Simulation summary

compound	space group	theory	lowest optical phonon at the zone centre (negative if imaginary) [cm⁻¹]
Cu3Ni2Pt	Cm, #8	MACE-MPA-0 (machine-learned potential)	97.15